Calculated properties

CdIn2SeS3 (No. 44) was studied in DFT (r2SCAN), where its theoretical density equals 5.10 g/cm^3, its decomposition energy (negative if stable) equals 13 meV atom⁻¹ and its E_coh per atom equals 3.25 eV atom⁻¹.
the Os-Rh-Ir compound Os4RhIr4 (No. 139) was studied in DFT-PBE, where its theoretical density equals 20.96 g/cm^3, its decomposition energy (negative if stable) equals 26 meV atom⁻¹, its E_coh per atom equals 7.62 eV atom⁻¹ and its density of states at the Fermi level equals 0.80 per eV per atom.
Ba3SrB8O16 (No. 13) was studied in r²SCAN+rVV10, where its theoretical density equals 3.74 g/cm^3, its decomposition energy (negative if stable) equals 25 meV atom⁻¹ and its E_coh per atom equals 6.66 eV atom⁻¹.
CrAsS4 (No. 12) was studied in DFT-PBE, where its theoretical density equals 2.84 g/cm^3, its decomposition energy (negative if stable) equals 118 meV atom⁻¹ and its E_coh per atom equals 3.50 eV atom⁻¹.
Within DFT (r2SCAN), the potassium tantalum oxide K4Ta6O17 (No. 38) is found to have a theoretical density of 7.13 g/cm^3, a decomposition energy (negative if stable) of 32 meV atom⁻¹ and an E_coh per atom of 6.64 eV atom⁻¹.
Within DFT (r2SCAN), FeSbAs (Pmn21) is found to have a theoretical density of 7.61 g/cm^3, a decomposition energy (negative if stable) of 62 meV atom⁻¹, an E_coh per atom of 3.37 eV atom⁻¹ and a density of states at the Fermi level of 0.29 per eV per atom.
the gadolinium aluminum fluoride GdAlF6 (No. 225) was studied in DFT-PBE, where its theoretical density equals 3.70 g/cm^3, its decomposition energy (negative if stable) equals -4 meV atom⁻¹ and its E_coh per atom equals 5.55 eV atom⁻¹.
the cobalt vanadium oxide CoVO3 (No. 9) was studied in r²SCAN+U, where its theoretical density equals 5.29 g/cm^3 and its decomposition energy (negative if stable) equals 59 meV atom⁻¹.
Within DFT (r2SCAN), Zn3Si2S7 (No. 136) is found to have a theoretical density of 3.09 g/cm^3, a decomposition energy (negative if stable) of 8 meV atom⁻¹ and an E_coh per atom of 3.73 eV atom⁻¹.
the Sr-Zn-Tl compound SrZnTl (No. 194) was studied in DFT (r2SCAN), where its theoretical density equals 7.18 g/cm^3, its decomposition energy (negative if stable) equals 45 meV atom⁻¹, its E_coh per atom equals 2.14 eV atom⁻¹ and its density of states at the Fermi level equals 0.48 per eV per atom.
Within DFT-PBE, barium chromate (No. 11) is found to have a theoretical density of 4.36 g/cm^3, a decomposition energy (negative if stable) of 37 meV atom⁻¹ and an E_coh per atom of 5.50 eV atom⁻¹. In experiments on BaCrO4 (orthorhombic, Pnma), the density is 4.498 g/cm³ (288 K).
Within r²SCAN+rVV10, LiSrSbF6 (No. 31) is found to have a theoretical density of 4.23 g/cm^3 and an E_coh per atom of 4.42 eV atom⁻¹.